Computed values

PET-OMat-S (machine-learned potential) run on FeNaCs2I6 (No. 164) finished: bulk elastic modulus = 5 GPa
PET-OMat-S (machine-learned potential) run on BiSnCu2Au2 (No. 63) finished: bulk elastic modulus = 89 GPa
PET-OMat-S (machine-learned potential) run on AlNiRu (No. 156) finished: bulk elastic modulus = 173 GPa
GGA-PBEsol run on Zn5Hg2Te7 (No. 119) finished: bulk elastic modulus = 48 GPa
r²SCAN run on MoCrV2 (No. 123) finished: bulk elastic modulus = 233 GPa
SevenNet-l3i5 (machine-learned potential) run on Ta2Zr2CN3 (No. 44) finished: bulk elastic modulus = 215 GPa
PET-MAD-S 1.6 (machine-learned potential) run on 211 MAX phase AlTa2C finished: bulk elastic modulus = 156 GPa; vs expt.: bulk modulus 251 GPa (MAX phase)
PET-MAD-S 1.6 (machine-learned potential) run on Ru4HfGe3 (No. 47) finished: bulk elastic modulus = 200 GPa